A-type yttrium oxide [P3̄m1], (0001) surface, 11.8 Å film / WC / surface energy σ: 0.86 J/m^2 [measured: Y2O3 (cubic, Ia-3): mean surface energy 1.66 J/m² (surface enthalpy)]
2H-aluminum phosphide, (101̄0) surface, 13.4 Å film / GGA-PBE (remark: doubtful: it includes the strain energy of another functional's geometry) / surface energy σ: 0.79 J/m^2
PdTeSe [P3m1], (11-20) surface, 3.9 Å film / PET-OMAD-S (machine-learned potential) / surface energy σ: 0.57 J/m^2
AgPbSn [Fmmm], (110) surface, 7.4 Å film / GGA-PBEsol / surface energy σ: 0.62 J/m^2
TaGa₃ [I4/mmm], (100) surface, 5.7 Å film / GGA-PBEsol / surface energy σ: 1.77 J/m^2
YScAlN₃ [P3m1], (112̄0) surface, 6.4 Å film / PET-OMAD-S (machine-learned potential) / surface energy σ: 2.01 J/m^2
HfZrO4 [I41/a], (110) surface, 7.1 Å film / LDA (remark: doubtful: it includes the strain energy of another functional's geometry) / surface energy σ: 1.47 J/m^2
W₂Re [Fmmm], (001) surface, 19.8 Å film / EAM (force field) / surface energy σ: 2.50 J/m^2
Nb₂CN [R3̄m], (101̄0) surface, 3.6 Å film / LDA / surface energy σ: 2.84 J/m^2
CoAlO3 [R-3], (11-20) surface, 4.8 Å film / GGA-PBEsol / surface energy σ: 2.07 J/m^2
ordered In₀.₅Ga₀.₅Sb [P3m1], (112̄0) surface, 4.5 Å film / PET-MAD-S 1.6+D3(BJ) (machine-learned potential) / surface energy σ: 0.49 J/m^2
Cs₂AgGaF₆ [Fm3̄m], (110) surface, 6.4 Å film / GGA-PBE / surface energy σ: 0.27 J/m^2
RuIn₃ [P4₂/mnm], (001) surface, 3.7 Å film / GGA-PBE / surface energy σ: 1.12 J/m^2
ZrPtSi [F4̄3m], (110) surface, 8.7 Å film / GGA-PBE / surface energy σ: 1.95 J/m^2
CoAl₆ [C2/m], (001) surface, 12.7 Å film / MEAM (force field) / surface energy σ: 0.95 J/m^2
Ge₂BiSbTe₅ [Cm], (010) surface, 12.1 Å film / LDA (remark: doubtful: it includes the strain energy of another functional's geometry) / surface energy σ: 0.27 J/m^2
TaMoN [P4/nmm], (100) surface, 7.7 Å film / r²SCAN (remark: doubtful: it includes the strain energy of another functional's geometry) / surface energy σ: 3.40 J/m^2
ordered Hf₀.₂₅Zr₀.₇₅N [Imm2], (100) surface, 4.7 Å film / GGA-PBEsol / surface energy σ: 2.78 J/m^2
YIr₂Si₂ [I4/mmm], (100) surface, 6.0 Å film / r²SCAN / surface energy σ: 2.25 J/m^2
NbAlN2 [P-3m1], (11-20) surface, 4.3 Å film / GGA-PBEsol (remark: doubtful: it includes the strain energy of another functional's geometry) / surface energy σ: 2.92 J/m^2
hafnium nitride (HfN) [P6₃/mmc], (101̄0) surface, 5.5 Å film / rVV10 (remark: doubtful: it includes the strain energy of another functional's geometry) / surface energy σ: 2.16 J/m^2
In₃Al₂GaN₆ [Cm], (010) surface, 5.0 Å film / GGA-PBEsol / surface energy σ: 1.73 J/m^2
Hf4CN [Cmmm], (100) surface, 15.2 Å film / SevenNet-l3i5 (machine-learned potential) / surface energy σ: 1.48 J/m^2
ordered Zr₀.₅Ti₀.₅N [P6̄m2], (112̄0) surface, 6.1 Å film / SevenNet-0 (machine-learned potential) / surface energy σ: 2.05 J/m^2